First-principles data

According to DFT-HSE06, In6Ga2Mn [P-62m, No. 189] has a calculated E_gap of 0.00 eV.

According to DFT (LDA), ScGaCO [P63mc] has a calculated E_gap of 1.29 eV.

At the HSE06+D3 level, TiAsPS6 [R3, No. 146] shows a calculated E_gap of 2.23 eV.

According to DFT-r2SCAN, MnAuF6 [R-3] has a calculated E_gap of 0.00 eV.